Computed values

Q: What does GGA-PBEsol give for PbSi₇C₃Ge₅ (R3m, No. 160) (under 4 GPa)?
A: The density of states within about 0.4 eV of the Fermi level is 0.143 states/eV per atom.

Q: What does DFT-LDA give for TlSe-type In₀.₅Ga₀.₅Se (I4/mcm, No. 140) (+2.4% [110] uniaxial strain, lateral dimensions fixed)?
A: The computed band gap is 0.0 eV.

Task: estimate the r²SCAN+D3(BJ) result for SbTeSe4 (C2).
Answer: density of states within about 0.4 eV of the Fermi level 0.345 states/eV per atom and energy relative to the P2/m order -0.363 meV/atom

Q: What does SevenNet-l3i5 (machine-learned potential) give for ordered Zr₆Al₀.₅Ga₀.₅O (R3̄, No. 148) (+1% isotropic strain within the (0001) plane)?
A: The energy relative to the unstrained cell is 1.906 meV/atom and the mean in-plane stress, positive in tension is 1.467 GPa.